Computed values

Ag₃TaTi₄ (space group P4/mmm, no. 123) by AM05 -> average DOS within approximately ±0.2 eV of the Fermi level 1.191 states/eV per atom
AlCuHfNi (space group F4̄3m, no. 216) by MACE-MPA-0 (machine-learned potential) -> bulk modulus K 151 GPa
Au₂SrZr (space group P4/mmm, no. 123) by PET-OMat-S (machine-learned potential) (remark: without LO-TO splitting) -> highest Γ-point phonon frequency 148 cm⁻¹
AlCu₂InSe₄ (space group I4̄, no. 82) by r2SCAN -> formation energy -0.65 eV per atom
IrMn₃Rh₂Sn₃Ti₃ (space group Imm2, no. 44) by PBEsol -> G_VRH 97.71 GPa, aggregate Young's modulus Y (VRH) 253.6 GPa, maximum phonon frequency at Γ (simulation cell) 271.6 cm⁻¹, energy relative to the composition-weighted average of TiMnRhSn and TiMnIrSn in their F4̄3m forms -0.758 meV/atom, Poisson's ratio from the Hill-averaged bulk and shear moduli 0.298, isotropic aggregate V_P 5.785 km/s
Ga2STe2 (space group I41md) by MACE-MPA-0 (machine-learned potential) -> volume per atom 35.0 Å³/atom
Lu2Tl2SSe3 (space group P3m1) by LDA -> effective mass of electrons 0.35 m₀
lanthanum niobate (space group P2/c, no. 13), in the unit cell of LuNbO₄ by r2SCAN -> lowest zone-centre optic mode frequency (negative when imaginary) 102.2 cm⁻¹, average high-frequency dielectric constant 4.896, isotropically averaged refractive index n(λ → ∞) 2.213 [experiment: unstrained LaNbO4 (fergusonite, C2/c): refractive index = 2.077 (single crystal, least principal value)]
WMnFeAl (space group F-43m), -1% biaxial strain in the (001) plane by BEEF-vdW -> lowest zone-centre optic mode frequency (negative when imaginary) 186.6 cm⁻¹
Hf₃N₄Ta (space group Pmm2, no. 25), +0.75% [100] uniaxial strain by HSE06 -> average DOS within approximately ±0.2 eV of the Fermi level 0.270 states/eV per atom
zinc-blende mercury selenide, (111) in-plane biaxial strain of -1% by SCAN -> energy difference ΔE with respect to the unstrained lattice 1.536 meV/atom, average in-plane stress (tensile positive) -0.854 GPa
barium oxide (space group P6₃/m, no. 176) by PBEsol+D3(BJ) -> volume per atom 29.9 Å³/atom